DFT results

Calculations on a (110) slab of IrMgLi2 (P-43m) (half a plane of Li termination above Li2Mg2Ir2 and, on the other side, half a plane of Li termination above Li4Mg2Ir2) with r2SCAN meta-GGA yield an average surface energy of 1.15 J/m² and an isotropic part of the mean tensile surface stress of 0.6 N/m.